DFT results

| Crystal | Space group | Case | Theory | Density of states N(E) averaged over approximately E_F ± 0.2 eV [states/eV per atom] | Strain energy [meV atom⁻¹] | Applied uniaxial stress (σ > 0 for tension) [GPa] |
|---|---|---|---|---|---|---|
| SiGe2C | P-4m2 | +1.5% uniaxial strain along [100] | PBE | 0.054 | 1.979 | 2.494 |